- InSc₄BN₆ (space group No. 156): DFT (PBEsol) volume 13.2 Å³/atom
- AlCoMoTi (space group No. 216): RPBE volume 14.9 Å³/atom
- InYN₂ (space group No. 166): DFT (PBEsol) volume 13.4 Å³/atom
- AlGa₂BP₄ (space group No. 6), (001) biaxial strain, ε = -3%: GFN1-xTB (tight binding) volume 18.7 Å³/atom